DFT results

| formula | space group | functional | result |
|---|---|---|---|
| CaHf4N6 | C2/m, #12 | r²SCAN | net magnetic moment μ 0.00 μB/atom |
| Ra2Y2O5 | Pbam | r²SCAN | shear modulus μ 38 GPa; Young's modulus E 99 GPa |
| Pd3Bi2S2 | I213, #199 | r2SCAN+rVV10 | mass density 9.20 g/cm3; energy relative to the most stable decomposition products 1 meV atom⁻¹; cohesive energy (E_coh) 3.91 eV atom⁻¹; density of states at the Fermi level 0.21 per eV per atom |
| Bi2Sb2Te3Se3 | R3m, #160 | HSE06 | calculated electronic band gap 0.56 eV |
| rock-salt CsF(100) slab | - | r²SCAN | γ_surf 0.15 J/m^2 |
| Ag8Mg3Ga4RhF28 | P1 | r²SCAN | volume 13.1 A^3/atom |
| HoMnAl | Imma, #74 | r²SCAN | shear modulus μ 53 GPa; Young's modulus E 128 GPa |
| K3TcN3 | P21/c | r²SCAN | net magnetic moment μ 0.00 μB/atom |
| RbScS2 | R-3m, #166 | r2SCAN+rVV10 | shear modulus μ 34 GPa; Young's modulus E 85 GPa |
| Ba2Sr5B4S13 | C2/c | r2SCAN+rVV10 | shear modulus μ 24 GPa; Young's modulus E 60 GPa |
| NiAsO4 | I41md, #109 | r²SCAN | net magnetic moment μ 0.17 μB/atom |
| HgCd2SeS2 | Cmc21, #36 | r2SCAN+rVV10 | net magnetic moment μ 0.00 μB/atom |
| Sr2HfS4 | Pbca, #61 | HSE06 with spin-orbit coupling | minimum direct gap minus fundamental gap from HSE06 with spin-orbit coupling 0.00 eV; SOC-induced band gap narrowing (HSE06) 0.05 eV |
| CdZn4Se5(100) slab | I-4, #82 | r2SCAN+rVV10 | γ_surf 0.66 J/m^2 |
| CsNiAs | P4/nmm, #129 | r2SCAN+rVV10 | calculated electronic band gap 0.00 eV |
| AgTeO3 | P21/m, #11 | the study of doping limits (r2SCAN+rVV10, against HSE06's band edges) | p-type doping limit above the VBM 0.96 eV |